Q: What does transition-state theory on optB88-vdW//r2SCAN+rVV10 give for the reaction CHO2* + H2O → HCOOH + OH* at a full inhibitor layer of HCOOH (bound by HCOOH + OH* → CHO2* + H2O; 6.7 per nm²) on amorphous HfO2 with 6.7 OH per nm² (1.19 nm² cell, gas at 10 Pa) (remark: r2SCAN+rVV10 missed its lab check on layers' densities and losses; one patch of a glass that a learned potential made; with estimated vibrations)?
A: The Arrhenius activation energy of desorption of the gaseous product (250 °C) is 0.71 eV and the log10 of the rate constant of desorption of the gaseous product in s⁻¹ (250 °C) is 11.7.